At the DFT (PBEsol) level, NaMgAs in P-6m2 shows a ΔHf of -0.41 eV atom⁻¹.
At the MACE-MPA-0+D3(BJ) (machine-learned potential) level, Al4CS2O2 in Cmc2_1 shows a cell volume per atom of 15.9 Å^3/atom.
According to r2SCAN meta-GGA, Cd2Zn2Se3Te in C2 (remark: doubtful) has a relative permittivity εr (electronic contribution, averaged over directions) of 6.880 and a n_avg (long-wavelength limit, mean over directions) of 2.623.
At the vdW-DF2 level, ZrTiGe in P4/nmm shows a DOS within ~0.4 eV of EF of 0.912 states/eV per atom.